{"formula": "orthorhombic CaGe2O5", "xc": "HSE", "lattice thermal conductivity in its best direction at 300 K by the Boltzmann equation in HSE06 [W/(m K)]": 10.90}
{"formula": "monoclinic AgMgInSe3", "sg": "Cm, No. 8", "xc": "HSE", "lattice thermal conductivity in its best direction at 300 K by the Boltzmann equation in HSE06 [W/(m K)]": 2.24}
{"formula": "cubic Zn4OSe3", "sg": "P-43m, No. 215", "xc": "HSE", "lattice thermal conductivity in its best direction at 300 K by the Boltzmann equation in HSE06 [W/(m K)]": 8.09}
{"formula": "Magnéli phase V4O7", "case": "temperature: 300", "xc": "HSE", "remark": "without scattering by spins", "lattice thermal conductivity in its best direction at 300 K by the Boltzmann equation in HSE06 [W/(m K)]": 13.84, "mean lattice thermal conductivity with one isotope of each element at 300 K by the Boltzmann equation in HSE06 [W/(m K)]": 12.06, "lattice thermal conductivity along a at 300 K by the Boltzmann equation in HSE06 [W/(m K)]": 11.60, "lattice thermal conductivity along b at 300 K by the Boltzmann equation in HSE06 [W/(m K)]": 11.67, "lattice thermal conductivity along c at 300 K by the Boltzmann equation in HSE06 [W/(m K)]": 12.21}
{"formula": "orthorhombic ZnSiN2", "sg": "Pna21, No. 33", "xc": "HSE", "lattice thermal conductivity in its best direction at 300 K by the Boltzmann equation in HSE06 [W/(m K)]": 61.07}
{"formula": "orthorhombic SrO2", "sg": "Immm, No. 71", "xc": "HSE", "lattice thermal conductivity in its best direction at 300 K by the Boltzmann equation in HSE06 [W/(m K)]": 6.66}
{"formula": "chalcopyrite AgAlSe2", "xc": "HSE", "lattice thermal conductivity in its best direction at 300 K by the Boltzmann equation in HSE06 [W/(m K)]": 1.23}
{"formula": "hexagonal SrGa2O4", "sg": "P63, No. 173", "case": "temperature: 300", "xc": "HSE", "lattice thermal conductivity in its best direction at 300 K by the Boltzmann equation in HSE06 [W/(m K)]": 1.04, "mean lattice thermal conductivity with one isotope of each element at 300 K by the Boltzmann equation in HSE06 [W/(m K)]": 1.03, "share of the heat-carrying phonons' scattering that is by four-phonon collisions at 300 K by the Boltzmann equation in HSE06 [%]": 24.8, "free path beyond which half of the heat is carried at 300 K by the Boltzmann equation in HSE06 [nm]": 2.7, "lattice thermal conductivity along a at 300 K by the Boltzmann equation in HSE06 [W/(m K)]": 1.02, "lattice thermal conductivity along b at 300 K by the Boltzmann equation in HSE06 [W/(m K)]": 1.02}
{"formula": "wolframite InTaO4", "sg": "P2/c, No. 13", "case": "temperature: 300", "xc": "HSE", "lattice thermal conductivity in its best direction at 300 K by the Boltzmann equation in HSE06 [W/(m K)]": 15.38, "mean lattice thermal conductivity with one isotope of each element at 300 K by the Boltzmann equation in HSE06 [W/(m K)]": 12.17, "share of the heat-carrying phonons' scattering that is by four-phonon collisions at 300 K by the Boltzmann equation in HSE06 [%]": 3.7, "free path beyond which half of the heat is carried at 300 K by the Boltzmann equation in HSE06 [nm]": 46.6, "lattice thermal conductivity along a at 300 K by the Boltzmann equation in HSE06 [W/(m K)]": 12.06, "lattice thermal conductivity along b at 300 K by the Boltzmann equation in HSE06 [W/(m K)]": 9.06}
{"formula": "MgZn3S4", "sg": "P-43m", "xc": "HSE", "lattice thermal conductivity in its best direction at 300 K by the Boltzmann equation in HSE06 [W/(m K)]": 18.59}
{"formula": "tetragonal MgHgSi2P4", "sg": "I-4, No. 82", "case": "temperature: 300", "xc": "HSE", "lattice thermal conductivity in its best direction at 300 K by the Boltzmann equation in HSE06 [W/(m K)]": 7.68, "mean lattice thermal conductivity with one isotope of each element at 300 K by the Boltzmann equation in HSE06 [W/(m K)]": 7.67, "share of the heat-carrying phonons' scattering that is by four-phonon collisions at 300 K by the Boltzmann equation in HSE06 [%]": 17.5, "free path beyond which half of the heat is carried at 300 K by the Boltzmann equation in HSE06 [nm]": 163.6, "lattice thermal conductivity along a at 300 K by the Boltzmann equation in HSE06 [W/(m K)]": 7.68, "lattice thermal conductivity along b at 300 K by the Boltzmann equation in HSE06 [W/(m K)]": 7.68}
{"formula": "monoclinic IrSb2", "sg": "P21/c, No. 14", "xc": "HSE", "lattice thermal conductivity in its best direction at 300 K by the Boltzmann equation in HSE06 [W/(m K)]": 23.71}